Computed values

PBE0-D3(BJ) predicts that the gas-phase reaction Zn(SiMe3)Cl → ZnCl + SiMe3 has a Zn-Si distance to the leaving ligand in the reactant of 2.350 Å, a total Wiberg-Mayer bond order to the leaving ligand of 0.73, a relaxed force constant of the bond that breaks of 134 N/m, a Bader charge on the leaving ligand in the reactant of 0.13 e and an electronic dissociation energy to unrelaxed fragments of 295 kJ/mol.